Computed values

* BaVO₂H (P4/mmm): sX-LDA magnetic moment per atom 0.4 Bohr magnetons per atom
* Co₃IrNi₂ (P2/m): LDA (VWN) magnetic moment per atom 1.1 Bohr magnetons per atom